Calculated properties

We ran RPBE ΔSCF on r²SCAN+rVV10 geometries on an S atom (bonded to H and C, and to Ru of the surface; donating an H bond to O) of intact adsorbed BuSH on Ru(0001) with one hcp-bound O atom per four top-layer Ru atoms (2×2 periodicity) (θ = 0.99 nm⁻²) (remark: not checked against measurements) and found that its core-level S 2p3/2 binding-energy shift (relative to S bonded to H and C in gaseous BuSH, after adding the adsorbate-free surface's work function) is -0.66 eV.
When gaseous EtCHO⁺ (doublet, cation of: propanal) is calculated with ωB97X-D3(BJ), the stockholder (Hirshfeld) charge on the CH₃ group is 0.17 e, the stockholder (Hirshfeld) charge on the CH₂ group is 0.23 e, the stockholder (Hirshfeld) charge on the CH group is 0.47 e, the Hirshfeld charge of the oxygen atom is 0.13 e, the Hirshfeld spin population on the CH₃ group is 0.03 and the Hirshfeld spin population on the CH₂ group is 0.14.
When CH₃F* dissociation to CH₃* + F* at the (110) surface of molybdenum is calculated with rev-vdW-DF2, the transition-state C–F bond length for the bond being broken is 1.90 Å, the imaginary frequency of the transition state (magnitude, rigid slab) is 499 cm⁻¹, the net Bader charge on the adsorbate in the activated complex is -0.37 e and the ZPE(TS) − ZPE(reactant state) is -0.12 eV.
We ran LAK on r²SCAN geometries on an O atom (bonded to 2 Ga and 1 Zn; 3.38 Å from the defect) at interstitial H (charge -1; as H on metal; nearest metals In at 1.9 Å, In at 2.1 Å, Ga at 3.1 Å, Ga at 3.1 Å and Zn at 3.4 Å) in a-InGaZnO₄ at a low density of 5.24 g/cm³ (remark: such values missed their lab check; a learned potential made the glass; usually not the lowest form at this charge) and found that its ¹⁷O C_Q is 5.49 MHz.
When a C atom (in C6H15HfN2; bonded to H, N, C and Hf) of the adsorbed product of the step O-Hf(NEtMe)3* → O-Hf(NEtMe)(NMeCHMe)* + HNEtMe (earlier: Hf(NEtMe)4 binds at O-H and loses NEtMe as HNEtMe) on α-cristobalite SiO₂ (101) with silanol number αOH = 4.9 nm⁻² (single silanols) (θ = 0.61 nm⁻²) is calculated with HSE06 ΔSCF on r²SCAN+rVV10 geometries (remark: its lab check passed, but had no case like this; the product may have lower forms), the C 1s binding energy (referenced to the vacuum level of the adsorbate-free surface, calibrated to one measured line) is 288.91 eV.
When oxygen-site fluorine in ferroelectric orthorhombic HfO₂ (charge 0, spin 1/2, on the O site with 3 Hf at a mean 2.10 Å, about C1 symmetry, nucleus: O with 4 Hf at 2.12 to 2.21 Å, 2.14 Å from the atom with the most spin) is calculated with HSE06 hybrid DFT (remark: this charge is never the stable one; the electron may be partly the host's own), the principal component of A(¹⁷O) with the smallest absolute value is -1.92 MHz, the ¹⁷O principal hyperfine coupling constant (middle by magnitude) is -2.79 MHz, the principal component of A(¹⁷O) with the largest absolute value is -24.3 MHz and the core contribution to the ¹⁷O Fermi contact term is 4.59 MHz.
We ran DD-PBE0 on HSE06 geometries on C on Al's site in α-Al2O3 [R-3c] (charge 0, spin 1/2, about C3 symmetry, nucleus: Al with 6 O at 1.86 to 1.96 Å, 5.72 Å from the atom with the most spin, mean of 3 alike) and found that its ²⁷Al nuclear quadrupole coupling constant (NQCC) is 1.88 MHz and its atomic spin population (Voronoi partitioning) is 0.001 electrons.
When a 2-atom Ir cluster on Ta(110) (lowest flat-lying form) is calculated with r²SCAN+rVV10, the closest Ir···Ir contact within the cluster is 3.16 Å, the shortest distance to a surface Ta atom is 2.45 Å, the overall charge state of the cluster from Bader charge analysis is -2.27 e, the sum of the Hirshfeld spin moments of the cluster atoms is 0.0 μ_B and the cluster/support interaction energy with the isolated cluster kept at its adsorbed geometry (positive for attraction) is 14.98 eV.